First-principles data

Within TASK on r²SCAN geometries, MgZnO2 (Pmc21) with Nb on 12.5% of the Zn sites (2.6×10²¹ cm⁻³) (ordered alloy, periodic array of neutral dopants, at the undoped r2SCAN lattice, site symmetry m, no spin-orbit coupling) (remark: not checked against measurements; the host is distorted throughout the cell; another form is close in energy, and other methods may prefer it) is found to have a calculated mean energy of the minority-spin impurity band in the gap (above the valence band edge) of 2.98 eV, a calculated bottom of the minority-spin impurity band in the gap (above the valence band edge) of 2.55 eV, a calculated top of the minority-spin impurity band in the gap (above the valence band edge) of 3.14 eV, a filling of the minority-spin impurity band in the gap of 100 %, a share on Nb of the minority-spin impurity band in the gap of 3 % and a share on Nb's neighbors of the minority-spin impurity band in the gap of 2 %. Within LAK on r²SCAN geometries, Si3Ge (P-4m2) doped with cadmium to 7.5×10²⁰ cm⁻³ (6.25% of the germanium sites) (ordered alloy, periodically repeated neutral dopants, lattice constants fixed at the undoped r2SCAN values, no SOC) (remark: not checked against measurements; its carriers are neither clearly free nor bound; the valence band edge is ill-defined) is found to have a calculated mean energy of the minority-spin impurity band in the gap (above the valence band edge) of 0.18 eV, a calculated bottom of the minority-spin impurity band in the gap (above the valence band edge) of -0.05 eV, a calculated top of the minority-spin impurity band in the gap (above the valence band edge) of 0.45 eV, a filling of the minority-spin impurity band in the gap of 34 %, a share on Cd of the minority-spin impurity band in the gap of 17 % and a share on Cd's neighbors of the minority-spin impurity band in the gap of 28 %. Within TASK on r²SCAN geometries, hexagonal SiC (4H, P6₃mc) containing 7.6×10²⁰ Mg atoms/cm³ in place of 1.56% of the Si atoms (periodic supercell, dopant charge state q = 0, k site next to 4 C, undoped r2SCAN cell parameters, site point group 3m, SOC not included) (remark: not checked against measurements; another form is close in energy, and other methods may prefer it; the valence band edge is ill-defined) is found to have a calculated mean energy of the minority-spin impurity band in the gap (above the valence band edge) of 0.26 eV, a calculated bottom of the minority-spin impurity band in the gap (above the valence band edge) of -0.04 eV, a calculated top of the minority-spin impurity band in the gap (above the valence band edge) of 0.49 eV, a filling of the minority-spin impurity band in the gap of 33 %, a share on Mg of the minority-spin impurity band in the gap of 4 % and a share on Mg's neighbors of the minority-spin impurity band in the gap of 42 %. Si (Fd-3m) doped with 1.56 at.% substitutional Cd (7.7×10²⁰ cm⁻³) (non-SOC calculation, ordered array of neutral impurities, host at its undoped r2SCAN lattice constants) was studied in HSE06 on r²SCAN geometries (remark: not checked against measurements; its carriers are neither clearly free nor bound; the valence band edge is ill-defined), where its calculated mean energy of the minority-spin impurity band in the gap (above the valence band edge) equals 0.57 eV, its calculated bottom of the minority-spin impurity band in the gap (above the valence band edge) equals 0.35 eV, its calculated top of the minority-spin impurity band in the gap (above the valence band edge) equals 0.74 eV, its filling of the minority-spin impurity band in the gap equals 0.0 %, its share on Cd of the minority-spin impurity band in the gap equals 18 % and its share on Cd's neighbors of the minority-spin impurity band in the gap equals 31 %. 4H-SiC (P63mc) with V on 1.56% of the Si sites (7.6×10²⁰ cm⁻³) (periodic array of neutral dopants, site beside 4 C (quasi-cubic), at the undoped r2SCAN lattice, site symmetry m, no spin-orbit coupling) was studied in LAK on r²SCAN geometries (remark: not checked against measurements; another form is close in energy, and other methods may prefer it), where its calculated mean energy of the minority-spin impurity band in the gap (above the valence band edge) equals 2.71 eV, its calculated bottom of the minority-spin impurity band in the gap (above the valence band edge) equals 2.67 eV, its calculated top of the minority-spin impurity band in the gap (above the valence band edge) equals 2.75 eV, its filling of the minority-spin impurity band in the gap equals 0.0 %, its share on V of the minority-spin impurity band in the gap equals 85 % and its share on V's neighbors of the minority-spin impurity band in the gap equals 2 %. SiC (polytype 3C, space group F-43m, dopant O, Si-site dopant occupancy 6.25%, concentration 3.0×10²¹ cm⁻³) (periodically arranged neutral dopants, cell fixed to the undoped r2SCAN one, site point group mm2, spin-orbit interaction omitted) was studied in LAK on r²SCAN geometries (remark: not checked against measurements), where its calculated mean energy of the minority-spin impurity band in the gap (above the valence band edge) equals 2.03 eV, its calculated bottom of the minority-spin impurity band in the gap (above the valence band edge) equals 1.76 eV, its calculated top of the minority-spin impurity band in the gap (above the valence band edge) equals 2.20 eV, its filling of the minority-spin impurity band in the gap equals 0.0 %, its share on O of the minority-spin impurity band in the gap equals 9 % and its share on O's neighbors of the minority-spin impurity band in the gap equals 46 %. Within HSE06 on r²SCAN geometries, SiC (polytype 3C, space group F-43m, dopant In, C-site dopant occupancy 3.7%, concentration 1.8×10²¹ cm⁻³) (non-SOC calculation, ordered array of neutral impurities, host at its undoped r2SCAN lattice constants) (remark: not checked against measurements; dopant states pin the Fermi level, so the carrier count is an estimate) is found to have a calculated mean energy of the minority-spin impurity band in the gap (above the valence band edge) of 1.45 eV, a calculated bottom of the minority-spin impurity band in the gap (above the valence band edge) of 1.22 eV, a calculated top of the minority-spin impurity band in the gap (above the valence band edge) of 2.84 eV, a filling of the minority-spin impurity band in the gap of 88 %, a share on In of the minority-spin impurity band in the gap of 35 % and a share on In's neighbors of the minority-spin impurity band in the gap of 31 %. Within LAK on r²SCAN+rVV10 geometries, 2H-MoTe2 (space group P63/mmc) with N replacing 1% of the Te atoms (2.6×10²⁰ cm⁻³) (layered bulk, neutral dopants in a periodic supercell, undoped r2SCAN+rVV10 lattice parameters, without SOC) (remark: not checked against measurements; the valence band edge is ill-defined) is found to have a calculated mean energy of the minority-spin impurity band in the gap (above the valence band edge) of 0.35 eV, a calculated bottom of the minority-spin impurity band in the gap (above the valence band edge) of 0.33 eV, a calculated top of the minority-spin impurity band in the gap (above the valence band edge) of 0.36 eV, a filling of the minority-spin impurity band in the gap of 1 %, a share on N of the minority-spin impurity band in the gap of 9 % and a share on N's neighbors of the minority-spin impurity band in the gap of 12 %. AlAs (F-43m) with 6.25% of the Al atoms replaced by C (1.4×10²¹ cm⁻³) (non-SOC calculation, ordered array of neutral impurities, host at its undoped r2SCAN lattice constants) was studied in LAK on r²SCAN geometries (remark: not checked against measurements), where its calculated mean energy of the minority-spin impurity band in the gap (above the valence band edge) equals 1.72 eV, its calculated bottom of the minority-spin impurity band in the gap (above the valence band edge) equals 1.43 eV, its calculated top of the minority-spin impurity band in the gap (above the valence band edge) equals 1.83 eV, its filling of the minority-spin impurity band in the gap equals 4 %, its share on C of the minority-spin impurity band in the gap equals 23 % and its share on C's neighbors of the minority-spin impurity band in the gap equals 41 %. InGaZnO4 (R3m) with Pb on 6.25% of the Ga sites (7.7×10²⁰ cm⁻³) (crystal with Ga and Zn in separate layers, periodic array of neutral dopants, at the undoped r2SCAN lattice, no spin-orbit coupling) was studied in TASK on r²SCAN geometries (remark: not checked against measurements), where its calculated mean energy of the minority-spin impurity band in the gap (above the valence band edge) equals 2.20 eV, its calculated bottom of the minority-spin impurity band in the gap (above the valence band edge) equals 1.95 eV, its calculated top of the minority-spin impurity band in the gap (above the valence band edge) equals 2.25 eV, its filling of the minority-spin impurity band in the gap equals 0.0 %, its share on Pb of the minority-spin impurity band in the gap equals 34 % and its share on Pb's neighbors of the minority-spin impurity band in the gap equals 46 %. Se-substituted AlN (P63mc, N-site dopant fraction 6.25%, dopant concentration 3.0×10²¹ cm⁻³) (non-SOC calculation, ordered array of neutral impurities, host at its undoped r2SCAN lattice constants) was studied in HSE06 on r²SCAN geometries (remark: not checked against measurements; the structure may be peculiar to so small a cell), where its calculated mean energy of the minority-spin impurity band in the gap (above the valence band edge) equals 0.26 eV, its calculated bottom of the minority-spin impurity band in the gap (above the valence band edge) equals -0.24 eV, its calculated top of the minority-spin impurity band in the gap (above the valence band edge) equals 0.61 eV, its filling of the minority-spin impurity band in the gap equals 100 %, its share on Se of the minority-spin impurity band in the gap equals 37 % and its share on Se's neighbors of the minority-spin impurity band in the gap equals 10 %.